(100) orthorhombic CoAg2Cu surface (Ama2, No. 40), 6.5 Å thick film by DFT (PBEsol) -> work function 4.76 eV
TeS3 (Im-3m) by DFT (PBEsol) -> density of states within about 0.2 eV of the Fermi level 0.598 states/eV per atom